orthorhombic TlCuFe2Se2S2 (Ccc2); DFT (r2SCAN); calculated density: 4.93 g/cc; energy above the convex hull of competing phases: 28 meV per atom; cohesive energy: 3.77 eV atom⁻¹
orthorhombic NiSi (Pmmn); DFT (r2SCAN); calculated density: 6.37 g/cc; energy above the convex hull of competing phases: 61 meV per atom; cohesive energy: 5.07 eV atom⁻¹; density of states at the Fermi level: 0.25 per eV per atom; vs experimental value: NiSi (orthorhombic, Pnma): density 5.97 g/cm³ (calculated from X-ray lattice constants)
trigonal Ni2WO6 (P-3); r2SCAN+U; calculated density: 5.58 g/cc; energy above the convex hull of competing phases: 75 meV per atom
LaAu2O (P4/nmm); DFT (r2SCAN); calculated density: 11.09 g/cc; cohesive energy: 5.12 eV atom⁻¹; density of states at the Fermi level: 0.355 per eV per atom
triclinic Cu2HgBeO5 (P1); r2SCAN+rVV10; calculated density: 7.50 g/cc; energy above the convex hull of competing phases: 83 meV per atom; cohesive energy: 4.08 eV atom⁻¹
Ni3ScF15 (P63/mcm); DFT (r2SCAN); calculated density: 2.38 g/cc; energy above the convex hull of competing phases: 83 meV per atom; cohesive energy: 3.67 eV atom⁻¹
monoclinic Y3BiO6 (P21); r2SCAN+rVV10; calculated density: 6.23 g/cc; energy above the convex hull of competing phases: 54 meV per atom; cohesive energy: 6.50 eV atom⁻¹
ZrSeF2 (P-1); r2SCAN+rVV10; calculated density: 5.05 g/cc; energy above the convex hull of competing phases: 39 meV per atom; cohesive energy: 5.72 eV atom⁻¹
monoclinic Sr2FeRuO6 (C2/m); DFT (r2SCAN); calculated density: 5.91 g/cc; energy above the convex hull of competing phases: -39 meV per atom
CoGaGeO5 (P-1); r2SCAN+U; calculated density: 5.83 g/cc; energy above the convex hull of competing phases: 44 meV per atom
AlBO3 (P21/c); DFT (r2SCAN); calculated density: 3.69 g/cc; energy above the convex hull of competing phases: 42 meV per atom; cohesive energy: 6.58 eV atom⁻¹
triclinic Ti3MoN5 (P-1); DFT (r2SCAN); calculated density: 5.59 g/cc; cohesive energy: 6.31 eV atom⁻¹; density of states at the Fermi level: 0.189 per eV per atom
MgW3O8 (P2/m); r2SCAN+U; calculated density: 8.57 g/cc; energy above the convex hull of competing phases: 14 meV per atom
monoclinic In2NbO5 (Pc); DFT (r2SCAN); calculated density: 5.91 g/cc; cohesive energy: 5.39 eV atom⁻¹
triclinic Mg3Co9Si16O39(CN)F9 (P1); r2SCAN+U; calculated density: 2.65 g/cc; energy above the convex hull of competing phases: 32 meV per atom
tetragonal Co2Ni3In (P4mm); DFT (r2SCAN); calculated density: 9.38 g/cc; energy above the convex hull of competing phases: 88 meV per atom; cohesive energy: 4.30 eV atom⁻¹; density of states at the Fermi level: 0.71 per eV per atom
Cu4TaO4 (P2/c); DFT (r2SCAN); calculated density: 7.17 g/cc; energy above the convex hull of competing phases: 89 meV per atom; cohesive energy: 5.25 eV atom⁻¹; density of states at the Fermi level: 0.08 per eV per atom
hexagonal Zn2O (P63mc); DFT (r2SCAN); calculated density: 5.55 g/cc; energy above the convex hull of competing phases: 232 meV per atom; cohesive energy: 2.79 eV atom⁻¹; density of states at the Fermi level: 0.03 per eV per atom
tetragonal Ru3P4 (I4122); r2SCAN+rVV10; calculated density: 7.08 g/cc; energy above the convex hull of competing phases: 247 meV per atom; cohesive energy: 5.31 eV atom⁻¹; density of states at the Fermi level: 0.55 per eV per atom
monoclinic Ti2Ni3As4 (Pm); r2SCAN+rVV10; calculated density: 7.24 g/cc; energy above the convex hull of competing phases: 51 meV per atom; cohesive energy: 4.72 eV atom⁻¹; density of states at the Fermi level: 0.54 per eV per atom
tetragonal FeSbO4 (P-421m); r2SCAN+U; calculated density: 6.03 g/cc; energy above the convex hull of competing phases: -81 meV per atom; vs experimental value: FeSbO4 (rutile, P42/mnm): density 6 g/cm³ (powder)
AlB2-type HfB2; DFT (r2SCAN); calculated density: 11.21 g/cc; energy above the convex hull of competing phases: -271 meV per atom; cohesive energy: 7.32 eV atom⁻¹; density of states at the Fermi level: 0.09 per eV per atom; vs experimental value: density 11.2 g/cm³ (AlB2 type, X-ray density), cohesive energy 494 kcal/mol (derived from the formation enthalpy)
PbInTiS4 (Pnma); DFT (r2SCAN); calculated density: 5.59 g/cc; energy above the convex hull of competing phases: 39 meV per atom; cohesive energy: 4.12 eV atom⁻¹; density of states at the Fermi level: 0.18 per eV per atom
rhombohedral Ti6N (R-3); DFT (r2SCAN); calculated density: 4.65 g/cc; energy above the convex hull of competing phases: 12 meV per atom; cohesive energy: 5.31 eV atom⁻¹; density of states at the Fermi level: 0.79 per eV per atom
monoclinic Bi2GeSe5 (C2/c); r2SCAN+rVV10; calculated density: 6.36 g/cc; energy above the convex hull of competing phases: 79 meV per atom; cohesive energy: 3.14 eV atom⁻¹
Sr3Ti2VN6 (Pmmn); DFT (PBEsol); calculated density: 4.91 g/cc; energy above the convex hull of competing phases: 62 meV per atom; density of states at the Fermi level: 0.21 per eV per atom
orthorhombic LaBiSbO6 (Cmc21); r2SCAN+rVV10; calculated density: 7.59 g/cc; energy above the convex hull of competing phases: 35 meV per atom; cohesive energy: 5.08 eV atom⁻¹
orthorhombic BiV3O6 (Pna21); r2SCAN+U+rVV10; calculated density: 6.47 g/cc; energy above the convex hull of competing phases: 82 meV per atom
monoclinic CrNbO5 (C2); r2SCAN+U+rVV10; calculated density: 4.36 g/cc; energy above the convex hull of competing phases: 71 meV per atom
GeN (Pnnm); DFT (r2SCAN); calculated density: 4.88 g/cc; cohesive energy: 4.37 eV atom⁻¹
orthorhombic Ni3Al4 (Cmmm); DFT (r2SCAN); calculated density: 5.20 g/cc; energy above the convex hull of competing phases: 28 meV per atom; cohesive energy: 4.67 eV atom⁻¹; density of states at the Fermi level: 0.33 per eV per atom
tetragonal Sr5P2O2 (P4/mmm); DFT (r2SCAN); calculated density: 3.82 g/cc; energy above the convex hull of competing phases: 141 meV per atom; cohesive energy: 4.29 eV atom⁻¹